First-principles data

Al₅Ga (space group P6̄m2, hexagonal), Cu at the Ga position (Cu_{Ga}), substituted fraction x = 1/4; r²SCAN+D3(BJ) (remark: doubtful); DOS within ~0.4 eV of E_F: 0.328 states/eV per atom
BiY₄Te₃ (space group Cmmm, orthorhombic); LDA; E_form: -1.36 eV atom⁻¹
Ir₇Ti₄Si₆ (space group Im3̄m, cubic), vanadium at the Ti position, substituted fraction x = 1/8; HSE06 (remark: doubtful: it includes the strain energy of another functional's geometry); ΔE_sub: 0.18 eV
Cu2InAlO4 (space group C2/m); B3LYP; calculated widest DOS gap near the Fermi level E_F: 2.761 eV; calculated HOMO-LUMO gap: 2.761 eV
YLa₆S₈ (space group I4/mmm, tetragonal), neutral La monovacancy (V_{La}), 30-atom supercell, referenced to the pure elements; PET-OMat-S (machine-learned potential); defect formation energy: 2.64 eV
Ni₂Zr (space group Fd3̄m, cubic); HSE06; DOS within ~0.4 eV of E_F: 0.627 states/eV per atom
Cu₂La₃ (space group I4/mmm, tetragonal), (101) surface, 7.1 Å thin film; GGA-PBEsol; DOS within ~0.2 eV of E_F: 1.146 states/eV per atom
Al₂GaAsSb₂ (space group I4̄m2, tetragonal); PET-OMAD-S+D3(BJ) (machine-learned potential); bulk modulus K: 60 GPa